Calculated properties

LiNbCl6 [R-3], -1.6% uniaxial strain along [0001]; DFT (PBEsol); lattice parameter a: 6.184 angstrom; unit cell dimension c: 16.47 angstrom; volumetric mass density: 2.854 g cm⁻³; mean nearest-neighbour distance: 2.375 angstrom; minimum distance from Nb to its nearest neighbors: 2.351 angstrom; d_max from Nb to its first coordination shell: 2.351 angstrom